First-principles data

Task: estimate the RPBE result for isolated Co(ads) at step B (triangular microfacet) of Pt(111).
Answer: energy change for attachment to the step from the lower terrace, relative to the terrace site -0.539 eV

Task: estimate the RPBE result for a single Ru adatom at a close-packed step of fcc Co(100) (remark: the adatom is metastable, as it's lower once it enters or rearranges the surface).
Answer: energy change for attachment to the step from the lower terrace, relative to the terrace site -0.317 eV

Q: What does PBEsol give for a single tungsten adatom at an A-type step, with its square microfacet, on Ru(0001) (remark: the adatom is metastable, as it's lower once it enters or rearranges the surface)?
A: The energy change for attachment to the step from the lower terrace, relative to the terrace site is -1.333 eV.

Task: estimate the r2SCAN+rVV10 result for a single Pt adatom at a B step (with a triangular microfacet) of Cu(111) (remark: the adatom is metastable, as it's lower once it enters or rearranges the surface).
Answer: energy change for attachment to the step from the lower terrace, relative to the terrace site -1.106 eV

Task: estimate the RPBE result for a single Rh adatom at an Ni-substituted B-type step of Rh(111), with every second edge atom replaced by Ni (remark: the program warned about an electronic state; functionals disagree on its spin; the slab's magnetism may be an artefact; the added element's arrangement is assumed).
Answer: energy change for attachment to the step from the lower terrace, relative to the terrace site -0.731 eV

Task: estimate the RPBE result for isolated Co(ads) at step B (triangular microfacet) of Al(111) (remark: the adatom is metastable, as it's lower once it enters or rearranges the surface).
Answer: energy change for attachment to the step from the lower terrace, relative to the terrace site -1.168 eV

Task: estimate the RPBE result for a single copper adatom at an A-type step, with its square microfacet, on Ir(111).
Answer: energy change for attachment to the step from the lower terrace, relative to the terrace site -0.778 eV

Q: What does PBEsol give for a single W adatom at a close-packed step of Ag(100) (remark: the adatom is metastable, as it's lower once it enters or rearranges the surface)?
A: The energy change for attachment to the step from the lower terrace, relative to the terrace site is -0.576 eV.